1. tungsten(IV) sulfide (WS2), 2D sheet, uniaxially strained by +1% along a shortest lattice vector: optB88-vdW lowest Γ-point phonon frequency excluding acoustic modes (imaginary reported as negative) 281.8 cm^-1
2. HgCdSSe (P3m1, no. 156), uniaxial strain ∥ [0001]: -1.6%: DFT (PBEsol) lowest Γ-point phonon frequency excluding acoustic modes (imaginary reported as negative) 25.92 cm^-1